DFT results

HSE06 run on Y2VPO8 (I-4m2, no. 119), sulfur replacing oxygen (S_O) (next to 1 P), on 1 of 24 sublattice sites finished: substitutional energy = 4.28 eV
HSE06 run on MgCd2HgS4 (Pm, no. 6), silver replacing magnesium (AgMg), on 1 of 4 sublattice sites (remark: doubtful: it includes the strain energy of another functional's geometry) finished: substitutional energy = 4.22 eV
PET-MAD-S 1.6 (machine-learned potential) run on FrRb2Ag3As2 (R-3m, no. 166), selenium replacing arsenic (SeAs), on 1 of 8 sublattice sites finished: substitutional energy = -0.73 eV
r²SCAN+rVV10 run on Sr2CuZn7 (C222, no. 21), nickel replacing zinc (NiZn) (site 4 of 5), on 1 of 21 sublattice sites (remark: doubtful: it includes the strain energy of another functional's geometry) finished: substitutional energy = 0.35 eV
PBEsol run on RhPd2Cu5 (Fmmm, no. 69), zinc replacing rhodium (ZnRh), on 1 of 4 sublattice sites finished: substitutional energy = -1.08 eV
MS0 run on full-Heusler HfNi2Sn (Fm-3m, no. 225), tantalum replacing hafnium (TaHf), on 1 of 8 sublattice sites (remark: doubtful: it includes the strain energy of another functional's geometry) finished: substitutional energy = 1.12 eV
r2SCAN run on CdO (Fm-3m), Ga substituting for Cd, 1 in 16 finished: substitutional energy = -0.95 eV
PBEsol run on InGa5AlAs7 (Cm, no. 8), selenium replacing arsenic (SeAs) (site 7 of 7), on 1 of 21 sublattice sites (remark: doubtful) finished: substitutional energy = 0.35 eV
optPBE-vdW run on RbScTe2 (R-3m, no. 166), bismuth replacing tellurium (BiTe), on 1 of 14 sublattice sites (remark: doubtful: the k-mesh, or the interpolation on it, may be too coarse) finished: substitutional energy = 2.17 eV
PET-OMat-S (machine-learned potential) run on La2AuCu4Sn3 (C222, no. 21), cadmium replacing copper (CdCu) (site 1 of 3), on 1 of 12 sublattice sites finished: substitutional energy = 0.31 eV
r2SCAN run on Sn5BiSb4 (Fmmm, no. 69), indium replacing tin (InSn) (next to 1 Bi and 5 Sb), on 1 of 15 sublattice sites finished: substitutional energy = -0.21 eV
vdW-DF-C09 run on Hf2Zr3S7Se3, tin replacing hafnium (SnHf) (next to 2 S and 4 Se) in a sheet, on 1 of 4 sublattice sites (remark: doubtful: it includes the strain energy of another functional's geometry) finished: substitutional energy = 3.75 eV
PBEsol run on MgNi2Si2 (I4/mmm), Ge substituting for Si, 1 in 10 finished: substitutional energy = 0.43 eV
r²SCAN+rVV10 run on Pb4SSe2Te (P2/m, no. 10), iodine replacing tellurium (ITe), on 1 of 4 sublattice sites finished: substitutional energy = 0.15 eV
r²SCAN+SOC run on B1 ScSe, nitrogen replacing selenium (NSe), on 1 of 16 sublattice sites (remark: doubtful) finished: substitutional energy = -0.05 eV
r2SCAN run on In6NP3As2 (Pm, no. 6), lead replacing indium (PbIn) (site 2 of 6), on 1 of 12 sublattice sites finished: substitutional energy = 1.22 eV
rVV10 run on Ta2MoSe4Te2 (P3m1, no. 156), chlorine replacing tellurium (ClTe) (site 2 of 2), on 1 of 8 sublattice sites finished: substitutional energy = -0.83 eV
PBEsol run on Ca2AgZn3Sn4 (C222), Ga substituting for Sn (site 2 of 3), 1 in 12 finished: substitutional energy = -0.16 eV
SevenNet-l3i5 (machine-learned potential) run on Ca4Pd2N (I4/mmm, no. 139), fluorine replacing nitrogen (FN), on 1 of 5 sublattice sites finished: substitutional energy = -4.00 eV
PET-MAD-S 1.6 (machine-learned potential) run on HfTaSSe3 (P3m1, no. 156), iodine replacing sulfur (IS), on 1 of 4 sublattice sites (remark: doubtful: it includes the strain energy of another functional's geometry) finished: substitutional energy = -0.01 eV
r2SCAN run on K3HWOS4 (Pmn21), Se substituting for S (site 2 of 3), 1 in 16 finished: substitutional energy = 0.37 eV
PET-OMat-S (machine-learned potential) run on Sc3SiC (Pm-3m, no. 221), arsenic replacing silicon (AsSi), on 1 of 7 sublattice sites finished: substitutional energy = -0.48 eV
PET-MAD-S 1.6 (machine-learned potential) run on InGaB2P4 (Amm2), Hf substituting for In, 1 in 4 finished: substitutional energy = -0.36 eV
r2SCAN run on Au4Zn3In (Pmma), Al substituting for In, 1 in 4 (remark: doubtful: it includes the strain energy of another functional's geometry) finished: substitutional energy = -0.57 eV